{"formula": "[Sn(C₂H₈NO)₂(OH)₂]²⁺(aq)", "case": "seesaw, singlet, ligand bound by 2 alcohol OH, protonated at amine N ×2 and coordinated alcohol O ×2; ligand, in any protonation state: ethanolamine", "xc": "B3LYP-D4/C-PCM with 12 explicit outer waters", "mean Sn–OH(alcohol) bond length [Å]": 2.571, "mean Sn–O(hydroxo) distance [Å]": 2.118, "no. of H-bonds donated to outer H₂O": 7, "n_HB accepted from outer-shell waters": 2}